{"formula": "wurtzite OZn", "case": "complex of N at the O position and the Zn vacancy, charge +1, spin 1, about C1 symmetry, nucleus: Zn with 3 O at 1.93 to 1.96 Å and 1 N at 2.19 Å, 2.19 Å from the atom with the most spin", "xc": "DD-PBE0 on HSE06 geometries", "remark": "the isotropic part lacks core polarization", "isotropic ⁶⁷Zn hyperfine coupling a [MHz]": 16.3, "axial ⁶⁷Zn hyperfine coupling b (A∥ = a + 2b) [MHz]": 2.49}
{"formula": "GaInO₄Zn", "sg": "P2/m, #10", "case": "In vacancy, Ga and Zn ordered in rows, charge -2, spin 1/2, on the In site with 6 O at a mean 2.19 Å, about Cs symmetry, nucleus: Zn with 5 O at 1.96 to 2.21 Å, 2.02 Å from the atom with the most spin", "xc": "DD-PBE0 on HSE06 geometries", "remark": "the isotropic part lacks core polarization", "isotropic ⁶⁷Zn hyperfine coupling a [MHz]": -17.2, "axial ⁶⁷Zn hyperfine coupling b (A∥ = a + 2b) [MHz]": 1.93}
{"formula": "diamond cubic Si", "sg": "Fd3̄m, #227", "case": "complex of substitutional Zn and a Cu interstitial defect, charge 0, spin 1/2, about Cs symmetry, nucleus: Zn with 4 Si at 2.27 to 2.55 Å and 1 Cu at 2.32 Å, part of the defect, 2.55 Å from the atom with the most spin", "xc": "DD-PBE0 on HSE06 geometries", "remark": "the isotropic part lacks core polarization", "isotropic ⁶⁷Zn hyperfine coupling a [MHz]": -4.25, "axial ⁶⁷Zn hyperfine coupling b (A∥ = a + 2b) [MHz]": 6.31}